compound  case  functional  remark  smallest-magnitude principal value of the ¹⁷⁷Hf hyperfine tensor [MHz]  principal component of A(¹⁷⁷Hf) with the second-largest magnitude [MHz]  ¹⁷⁷Hf principal hyperfine coupling constant (largest in magnitude) [MHz]
monoclinic HfO2  Zr(Hf)-Ta(Hf) associate, charge 0, spin 1/2, about C1 symmetry, nucleus: Hf with 7 O at 2.05 to 2.25 Å, 4.04 Å from the atom with the most spin  hybrid DFT (HSE06)  hardly checked against measurements for such a metal; the isotropic part lacks core polarization  5.62  5.95  7.39